anglesite (lead sulfate) (space group Pnma, No. 62), (210) surface, outermost layer O, subsurface O and PbSO2
functional: r2SCAN
filled surface-state position with respect to the VB maximum: 0.18 eV
average surface stress (fxx + fyy)/2 (positive in tension): 0.8 N/m

cubic Laves phase LuAl2 (100) surface, outermost layer Lu, subsurface 2 Al and, on the other side, outermost layer 2 Al, subsurface Lu
functional: r2SCAN
averaged surface energy E_surf: 1.65 J/m^2
mean tensile surface stress averaged over in-plane directions: 1.5 N/m